Q: What does HSE06 + SOC give for the GaSb/In0.8125Al0.1875As0.3125Sb0.6875 heterojunction on a (001) GaSb substrate?
A: The CBM of In0.8125Al0.1875As0.3125Sb0.6875 relative to GaSb is -0.269 eV, the VBM of GaSb relative to In0.8125Al0.1875As0.3125Sb0.6875 is 0.0301 eV, the calculated band gap Eg of GaSb is 0.589 eV and the calculated band gap Eg of In0.8125Al0.1875As0.3125Sb0.6875 is 0.351 eV.

Q: What does r2SCAN+rVV10 give for ZrS2 on PtSe2?
A: The interlayer adhesion energy is 14.4 meV/Å², the vdW gap width is 3.36 angstrom and the interface dipole Δ is 0.101 eV.

Q: What does r2SCAN+rVV10 with HSE06 band edges give for Pm-3m FeNi3(111) on R-3 MgTiO3(0001) (remark: this method failed a lab check: a barrier's change between two metals on one substrate)?
A: The ΦBn is 1.49 eV and the ΦBp is 3.78 eV.

Task: estimate the r2SCAN+rVV10 result for the W (100) (Pm-3n)/LaNi2 (110) (Fd-3m) interface, lattice match 3.
Answer: work per unit area to separate the interface into two free surfaces 3.99 J m-2, shortest film–substrate distance 2.40 angstrom and ΔΦ (W relative to LaNi2) 1.64 eV